| crystal | symmetry | theory | result | lab value |
|---|---|---|---|---|
| Ge2Si7C | R3m | PET-OMat-S (machine-learned potential) | isotropic shear modulus μ (Hill approximation) 54.65 GPa; polycrystalline Young's modulus (Hill) 135.4 GPa; elastic stiffness c11 153.1 GPa; elastic stiffness c12 51.14 GPa; elastic stiffness c13 43.22 GPa; elastic stiffness c33 200.5 GPa | - |
| Zr3WN4 | Pmm2 | PET-OMat-S (machine-learned potential) | isotropic shear modulus μ (Hill approximation) 140.9 GPa; polycrystalline Young's modulus (Hill) 359.5 GPa; Poisson's ratio (Hill) 0.275; polycrystalline longitudinal sound velocity 7.016 km s⁻¹; shear sound speed (polycrystalline) 3.906 km s⁻¹; θD from the mean sound velocity 573.1 K | - |
| Cu3PSe4 | I-42m | DFT-PBEsol | isotropic shear modulus μ (Hill approximation) 28.04 GPa; polycrystalline Young's modulus (Hill) 74.84 GPa; elastic stiffness c11 99.96 GPa; elastic stiffness c12 62.04 GPa; elastic stiffness c13 64.59 GPa; elastic stiffness c33 95.36 GPa | - |
| Sr2N2H | C2/c | DFT-HSE06 | isotropic shear modulus μ (Hill approximation) 20.93 GPa; polycrystalline Young's modulus (Hill) 53.57 GPa; Poisson's ratio (Hill) 0.280; polycrystalline longitudinal sound velocity 4.248 km s⁻¹; shear sound speed (polycrystalline) 2.350 km s⁻¹; θD from the mean sound velocity 298.0 K | - |
| Mg2Cd4SeTe5 | P3m1 | DFT-PBEsol | isotropic shear modulus μ (Hill approximation) 13.43 GPa; polycrystalline Young's modulus (Hill) 36.34 GPa; elastic stiffness c11 63.06 GPa; elastic stiffness c12 32.19 GPa; elastic stiffness c13 28.43 GPa | - |
| zincblende aluminum arsenide | - | DFT-PBEsol | isotropic shear modulus μ (Hill approximation) 39.38 GPa; polycrystalline Young's modulus (Hill) 99.99 GPa; elastic stiffness c11 107.8 GPa; elastic stiffness c12 54.58 GPa; elastic stiffness c44 51.24 GPa | shear modulus 42.4 GPa, Young's modulus 116 GPa, C11 120 GPa, C12 57.2 GPa (zinc blende, 300 K), C44 57.2 GPa (zinc blende, 300 K) |
| Ba2ZrNbO6 | Fm-3m | PET-OMAD-S (machine-learned potential) | isotropic shear modulus μ (Hill approximation) 91.09 GPa; polycrystalline Young's modulus (Hill) 231.1 GPa; elastic stiffness c11 329.7 GPa; elastic stiffness c12 84.65 GPa; elastic stiffness c44 74.58 GPa; Poisson's ratio (Hill) 0.269 | - |
| W6MoRh | Cmmm | SevenNet-l3i5 (machine-learned potential) | isotropic shear modulus μ (Hill approximation) 80.52 GPa; polycrystalline Young's modulus (Hill) 221.1 GPa; Poisson's ratio (Hill) 0.372; polycrystalline longitudinal sound velocity 4.843 km s⁻¹; shear sound speed (polycrystalline) 2.183 km s⁻¹; θD from the mean sound velocity 290.9 K | - |